First-principles data

| Compound | Symmetry | Case | Theory | Remark | Result |
|---|---|---|---|---|---|
| rutile-type IrO2 | - | (001) facet, 7.9 Å slab | PBE | - | workfunction 5.0 eV |
| Mn2SO3 | Pmc21 | - | PBEsol | doubtful: the gap is so narrow that the bands may be inverted | directionally averaged hole effective mass (harmonic mean) 1.589 mₑ |